Computed values

| Crystal | Symmetry | System | measured | Functional | Result |
|---|---|---|---|---|---|
| sphalerite ZnTe | - | +3% uniaxial strain along [111], other dimensions held | unstrained ZnTe (F-43m): hole mass = 0.6 m_e (300 K) | GLLB-SC | hole mass (harmonic mean over directions) 0.213 m_e |
| zinc-blende AlP | F-43m | - | - | PET-OMAD-S (machine-learned potential) | shear modulus (Hill average) 43.01 GPa; Young's modulus (Hill average) 110.0 GPa; elastic constant C11 121.4 GPa; elastic constant C12 63.67 GPa; elastic constant C44 56.18 GPa; highest zone-centre vibration of the computed cell 431.9 cm⁻¹ |